First-principles data

Task: estimate the r2SCAN result for a Zn atom (with a share of the trapped electrons; neighbours O at 1.98, 1.99 and 2.04 Å; nearest metal In at 2.57 Å; 1.54 Å from the defect) at an O vacancy (charge 0; the missing O was bonded to 2 In and 2 Zn; nearest metals Zn at 1.5 Å, In at 1.9 Å, In at 2.3 Å, Zn at 2.3 Å and Zn at 3.5 Å) in amorphous indium gallium zinc oxide with an atomic ratio of In:Ga:Zn = 3:1:1 (remark: not checked against measurements; a learned potential made the glass; it may ionize in a larger cell; with the core hole its sign may differ).
Answer: initial-state Zn 1s binding-energy shift (relative to its element's mean in the defect-free film) 0.80 eV and initial-state Zn 1s binding-energy shift (relative to the same atom without the defect) 0.57 eV

Q: What does r2SCAN give for a Zn atom (bonded to 4 O; 2.56 Å from the defect) at an O vacancy holding two H (charge +2; as one H on metal and a hydroxyl; the missing O was bonded to 4 Zn; nearest metals Zn at 1.9 Å, Zn at 1.9 Å, Zn at 2.1 Å, Zn at 3.2 Å and Zn at 3.4 Å) in amorphous In-Zn oxide (In:Zn = 1:3) (remark: not checked against measurements; a learned potential made the glass; without the cell's charged background, about 0.2 eV higher per unit of positive charge; with the core hole its sign may differ)?
A: The initial-state Zn 1s binding-energy shift (relative to its element's mean in the defect-free film) is 0.28 eV and the initial-state Zn 1s binding-energy shift (relative to the same atom without the defect) is 0.05 eV.

Q: What does r2SCAN give for a Zn atom (bonded to 4 O; to 5 O without the defect; 2.70 Å from the defect) at an O vacancy holding one H (charge +1; as H on metal; the missing O was bonded to 2 In and 2 Zn; nearest metals Zn at 1.7 Å, In at 2.2 Å, In at 2.5 Å, Zn at 2.7 Å and Ga at 3.2 Å) in amorphous indium gallium zinc oxide with an atomic ratio of In:Ga:Zn = 1:1:2 (remark: not checked against measurements; a learned potential made the glass; without the cell's charged background, about 0.2 eV higher per unit of positive charge; with the core hole its sign may differ)?
A: The initial-state Zn 1s binding-energy shift (relative to its element's mean in the defect-free film) is 0.68 eV and the initial-state Zn 1s binding-energy shift (relative to the same atom without the defect) is 0.27 eV.

Q: What does r2SCAN give for a Zn atom (neighbours O at 1.91, 1.95 and 1.99 Å; H at 1.71 Å; nearest metal Zn at 2.82 Å; 1.71 Å from the defect) at an O vacancy holding two H (charge 0; as two H on metals; the missing O was bonded to 4 Zn; nearest metals Zn at 1.7 Å, Zn at 2.0 Å, Zn at 2.1 Å, Zn at 2.6 Å and In at 3.1 Å) in non-crystalline In-Zn oxide of metal composition In:Zn = 1:5 (remark: not checked against measurements; a learned potential made the glass; with the core hole its sign may differ)?
A: The initial-state Zn 1s binding-energy shift (relative to its element's mean in the defect-free film) is 0.48 eV and the initial-state Zn 1s binding-energy shift (relative to the same atom without the defect) is 0.59 eV.